AuNdO$_2$ (R-3m) was studied in rMS-RPBEl (remark: doubtful: it includes the strain energy of another functional's geometry), where its ΔH$_f$ equals -1.50 eV atom⁻¹.